Computed values

SevenNet-0 (machine-learned potential) gives TaTiPN (I-4m2) (remark: doubtful: the cell and its end members may not have kept one structure) an energy of mixing ΔE_mix (reference states: TaTiN2 and TaTiP2, both in space group P4/mmm) of 215.7 meV per atom.